- stannite-type CuZn2InS4: hybrid DFT (HSE06) theoretical E_g 2.09 eV
- YHf5N6 (C2/m), neutral Hf vacancy (site 2 of 3), 36-atom cell, from the pure elements: hybrid DFT (HSE06) (remark: doubtful: it includes the strain energy of another functional's geometry) ΔE_f 1.62 eV
- pyrite-type iron difluoride, Fe-site Al, 1 of 16 replaced: r2SCAN+rVV10 cell spin magnetic moment 59 μB, max. atomic spin moment m_s 3.585 μB
- Cu2MoCl6 (R-3), isolated sheet, 1 layer thick: rev-vdW-DF2 formation energy per atom -0.75 eV per atom
- (11-20)-oriented HfTaB4 surface (P6/mmm), t_film = 9.3 Å: r2SCAN+SOC workfunction 4.86 eV
- Au3Al3SeS5 (Cm): r2SCAN+SOC (remark: doubtful) m_e* 0.31 m_0
- ordered Bi2S0.5Te2.5 (P1), Te-site Sb (site 5 of 5), 1 of 15 replaced: HSE06+D3(BJ) (remark: doubtful: it includes the strain energy of another functional's geometry) substitution energy E_sub 1.03 eV
- RbNbI4Cl2 (P-1): DFT (LDA) harmonic average of the effective mass of holes over crystal directions 0.361 m_0